Simulation summary

| Formula | Symmetry | Case | Theory | Result | expt. |
|---|---|---|---|---|---|
| defect chalcopyrite ZnGa2Te4 | I-4 | - | hybrid DFT (HSE06) | HSE06 lattice thermal conductivity along the most conductive direction at 300 K 5.99 W m⁻¹ K⁻¹ | - |
| MgZn3Se4 | P-43m | - | DFT (r2SCAN) | calculated smallest direct band-gap energy Eg,dir 2.13 eV | - |
| Ti2VO4 | Fdd2 | start: r²SCAN+U | spin-polarised G0W0 from r2SCAN+U | energy of the lowest unoccupied d state above the CBM (G0W0 from r2SCAN+U) 0.00 eV | - |
| (210)-oriented Pd2Te surface | Pnma | - | DFT (r2SCAN) | work function φ 4.72 eV | - |
| SrSn3Se4 | Pm | - | hybrid DFT (HSE06) | calculated band gap Eg 0.97 eV | - |
| Ge2SiAs3 | C2/m | (20-1) surface | r2SCAN+D4 | IP 5.25 eV | - |
| pyrite-type PtBi2 | Pa-3 | - | DFT (r2SCAN) | mass per unit volume 13.13 g cm⁻³; energy above the convex hull of competing phases 13 meV/atom; cohesive energy 3.68 eV/atom; density of states at the Fermi level 0.28 per eV per atom | density 13.526 g/cm³ (pyrite, 298 K) |
| Mg5Se4S | Cmc21 | wavelength: 355, thickness: 2000, diameter: 80, bias: 5, gap: HSE06, bands: semilocal | a photodiode's simulation (drift-diffusion, with HSE06's gap and AMSET on r2SCAN's bands) | QE (λ = 355 nm) 0.00 %; bandwidth-efficiency product (BEP) 0.00 GHz | - |